First-principles data

| Formula | Space group | experiment | Functional | Result |
|---|---|---|---|---|
| barium neptunium sulfide Ba4NpS6 | R-3c, no. 167 | - | r2SCAN+rVV10 shifted to the HSE06 gap | refractive index at long wavelengths 2.20; electronic permittivity 4.85; refractive index at 589 nm 2.30; birefringence at long wavelengths 0.023; birefringence at 589 nm 0.022; onset of direct absorption at 1 per μm 2.84 eV |
| LiTlMgF6 | P42nm | - | r2SCAN shifted to the HSE06 gap | refractive index at long wavelengths 1.52; electronic permittivity 2.30; refractive index at 589 nm 1.53; birefringence at long wavelengths 0.036; birefringence at 589 nm 0.037; Abbe number 51 |
| NdNaSeS | R3m, no. 160 | - | r2SCAN+rVV10 shifted to the HSE06 gap | refractive index at long wavelengths 2.33; electronic permittivity 5.42; refractive index at 589 nm 2.48; birefringence at long wavelengths 0.130; birefringence at 589 nm 0.170; Abbe number 11 |
| zinc nickel oxide ZnNi2O4 | I41/a, no. 88 | - | r2SCAN+U shifted to the HSE06 gap | refractive index at long wavelengths 2.69; electronic permittivity 7.22; refractive index at 589 nm 3.57; birefringence at long wavelengths 0.061; birefringence at 589 nm 0.386; onset of direct absorption at 1 per μm 2.14 eV |
| lanthanum yttrium tantalum oxide LaY2TaO7 | Cmcm, no. 63 | - | r2SCAN shifted to the HSE06 gap | refractive index at long wavelengths 2.00; electronic permittivity 4.02; refractive index at 589 nm 2.04; birefringence at long wavelengths 0.044; birefringence at 589 nm 0.049; Abbe number 40 |
| chromium tantalate | P2/c, no. 13 | - | r2SCAN+U shifted to the HSE06 gap | refractive index at long wavelengths 2.20; electronic permittivity 4.84; refractive index at 589 nm 2.26; birefringence at long wavelengths 0.071; birefringence at 589 nm 0.075; Abbe number 29 |
| magnesium gold oxide MgAuO2 | P-1, no. 2 | - | r2SCAN shifted to the HSE06 gap | refractive index at long wavelengths 2.35; electronic permittivity 5.50; refractive index at 589 nm 2.52; birefringence at long wavelengths 0.394; birefringence at 589 nm 0.595; onset of direct absorption at 1 per μm 2.35 eV |
| ScBaTe2F | P4/mmm, no. 123 | - | r2SCAN+rVV10 shifted to the HSE06 gap | refractive index at long wavelengths 2.74; electronic permittivity 7.49; refractive index at 589 nm 3.23; birefringence at long wavelengths 0.602; birefringence at 589 nm 0.939; onset of direct absorption at 1 per μm 1.59 eV |
| VCs2Te2S | C2/m, no. 12 | - | r2SCAN+rVV10 shifted to the HSE06 gap | refractive index at long wavelengths 2.26; electronic permittivity 5.09; refractive index at 589 nm 2.57; birefringence at long wavelengths 0.388; birefringence at 589 nm 0.708; onset of direct absorption at 1 per μm 2.00 eV |
| K2NaInH6 | Fm-3m | - | r2SCAN shifted to the HSE06 gap | refractive index at long wavelengths 1.81; electronic permittivity 3.27; refractive index at 589 nm 1.86; onset of direct absorption at 1 per μm 4.41 eV; calculated onset above band gap 2.20 eV; onset of direct absorption at 10 per μm 5.42 eV |
| PaOTeBr | R3m | - | r2SCAN shifted to the HSE06 gap + spin-orbit coupling | refractive index at long wavelengths 3.40; electronic permittivity 11.5; refractive index at 589 nm 3.04; birefringence at long wavelengths 0.481; birefringence at 589 nm 0.339; onset of direct absorption at 1 per μm 0.75 eV |
| potassium lithium protactinium oxide K2LiPaO4 | P2/m, no. 10 | - | r2SCAN shifted to the HSE06 gap | refractive index at long wavelengths 1.77; electronic permittivity 3.15; refractive index at 589 nm 1.80; birefringence at long wavelengths 0.123; birefringence at 589 nm 0.128; Abbe number 47 |
| rubidium tungsten molybdenum oxide RbW2MoO8 | P-3m1, no. 164 | - | r2SCAN+U shifted to the HSE06 gap | refractive index at long wavelengths 1.94; electronic permittivity 3.75; refractive index at 589 nm 2.03; birefringence at long wavelengths 0.004; birefringence at 589 nm 0.027; Abbe number 11 |
| Sr2AcReO6 | P-1 | - | r2SCAN shifted to the HSE06 gap | refractive index at long wavelengths 2.20; electronic permittivity 4.83; refractive index at 589 nm 2.03; birefringence at long wavelengths 0.164; birefringence at 589 nm 0.433; onset of direct absorption at 1 per μm 1.48 eV |
| thallium(I) iodide | Fm-3m, no. 225 | TlI (Cmcm): refractive index 2.72 (at 650 nm, 298 K), electronic permittivity 7.7 (square of refractive index, labelled sodium D line) | r2SCAN shifted to the HSE06 gap + spin-orbit coupling | refractive index at long wavelengths 2.48; electronic permittivity 6.16; refractive index at 589 nm 2.82; onset of direct absorption at 1 per μm 2.23 eV; calculated onset above band gap 0.02 eV; onset of direct absorption at 10 per μm 2.92 eV |
| LiN2H8B | Cc, no. 9 | - | r2SCAN+rVV10 shifted to the HSE06 gap | refractive index at long wavelengths 1.56; electronic permittivity 2.42; refractive index at 589 nm 1.57; birefringence at long wavelengths 0.018; birefringence at 589 nm 0.019; Abbe number 57 |
| C8H4N2 | P21/c, no. 14 | - | r2SCAN+rVV10 shifted to the HSE06 gap | refractive index at long wavelengths 1.86; electronic permittivity 3.48; refractive index at 589 nm 1.94; birefringence at long wavelengths 0.476; birefringence at 589 nm 0.549; Abbe number 15 |
| lead gallium iodide PbGa2I6 | R3, no. 146 | - | r2SCAN shifted to the HSE06 gap + spin-orbit coupling | refractive index at long wavelengths 2.34; electronic permittivity 5.46; refractive index at 589 nm 2.57; birefringence at long wavelengths 0.024; birefringence at 589 nm 0.004; onset of direct absorption at 1 per μm 2.50 eV |
| strontium rhodium oxide SrRh2O4 | Pmmn, no. 59 | - | r2SCAN shifted to the HSE06 gap | refractive index at long wavelengths 2.29; electronic permittivity 5.24; refractive index at 589 nm 2.39; birefringence at long wavelengths 0.231; birefringence at 589 nm 0.280; Abbe number 15 |
| Ag2CuAsO4 | P1 | - | r2SCAN shifted to the HSE06 gap | refractive index at long wavelengths 2.32; electronic permittivity 5.40; refractive index at 589 nm 2.44; birefringence at long wavelengths 0.147; birefringence at 589 nm 0.376; onset of direct absorption at 1 per μm 1.69 eV |
| barium cyanamide | R-3m, no. 166 | - | r2SCAN shifted to the HSE06 gap | refractive index at long wavelengths 1.79; electronic permittivity 3.19; refractive index at 589 nm 1.82; birefringence at long wavelengths 0.434; birefringence at 589 nm 0.475; Abbe number 30 |
| CsFeInH6 | P312 | - | r2SCAN shifted to the HSE06 gap | refractive index at long wavelengths 2.00; electronic permittivity 3.99; refractive index at 589 nm 2.07; birefringence at long wavelengths 0.181; birefringence at 589 nm 0.225; Abbe number 16 |
| Mg2CdPuO6 | R3 | - | r2SCAN shifted to the HSE06 gap | refractive index at long wavelengths 2.11; electronic permittivity 4.47; refractive index at 589 nm 2.21; birefringence at long wavelengths 0.039; birefringence at 589 nm 0.050; onset of direct absorption at 1 per μm 2.60 eV |
| lead(II) telluride | P63/mmc, no. 194 | PbTe (Fm-3m): refractive index 5.5 (infrared), electronic permittivity 32.8 | r2SCAN+rVV10 shifted to the HSE06 gap | refractive index at long wavelengths 3.55; electronic permittivity 12.6; refractive index at 589 nm 5.84; birefringence at long wavelengths 0.996; birefringence at 589 nm 3.580; onset of direct absorption at 1 per μm 1.53 eV |
| magnesium manganese chloride MgMn5Cl12 | C2/m, no. 12 | - | r2SCAN+U+rVV10 shifted to the HSE06 gap | refractive index at long wavelengths 1.80; electronic permittivity 3.24; refractive index at 589 nm 1.83; birefringence at long wavelengths 0.043; birefringence at 589 nm 0.046; Abbe number 42 |
| PbGe2O6 | P-31m, no. 162 | - | r2SCAN shifted to the HSE06 gap | refractive index at long wavelengths 2.20; electronic permittivity 4.82; refractive index at 589 nm 2.35; birefringence at long wavelengths 0.045; birefringence at 589 nm 0.039; onset of direct absorption at 1 per μm 1.78 eV |
| BaZrSe3 | Pm-3m | - | r2SCAN+rVV10 shifted to the HSE06 gap | refractive index at long wavelengths 3.18; electronic permittivity 10.1; refractive index at 589 nm 3.46; onset of direct absorption at 1 per μm 1.18 eV; calculated onset above band gap 0.51 eV; onset of direct absorption at 10 per μm 1.61 eV |
| lanthanum platinum antimonide LaPtSb | F-43m, no. 216 | - | r2SCAN+rVV10 shifted to the HSE06 gap | refractive index at long wavelengths 4.10; electronic permittivity 16.8; refractive index at 589 nm 5.60; onset of direct absorption at 1 per μm 0.94 eV; calculated onset above band gap 0.06 eV; onset of direct absorption at 10 per μm 1.62 eV |
| Mo3Se2S4 | P3m1, no. 156 | - | r2SCAN+rVV10 shifted to the HSE06 gap | refractive index at long wavelengths 3.48; electronic permittivity 12.1; refractive index at 589 nm 4.38; birefringence at long wavelengths 0.817; birefringence at 589 nm 1.675; onset of direct absorption at 1 per μm 1.89 eV |
| ordered Mg0.5Hg0.5Te | P3m1, no. 156 | - | r2SCAN+rVV10 shifted to the HSE06 gap | refractive index at long wavelengths 3.23; electronic permittivity 10.4; refractive index at 589 nm 4.37; birefringence at long wavelengths 0.350; birefringence at 589 nm 0.820; onset of direct absorption at 1 per μm 1.11 eV |
| strontium scandium oxide Sr3Sc2O6 | I4/mmm, no. 139 | - | r2SCAN shifted to the HSE06 gap | refractive index at long wavelengths 1.89; electronic permittivity 3.57; refractive index at 589 nm 1.92; birefringence at long wavelengths 0.033; birefringence at 589 nm 0.035; Abbe number 37 |
| Na6Ge2S7 | C2/c | - | r2SCAN shifted to the HSE06 gap | refractive index at long wavelengths 2.01; electronic permittivity 4.05; refractive index at 589 nm 2.09; birefringence at long wavelengths 0.021; birefringence at 589 nm 0.018; Abbe number 18 |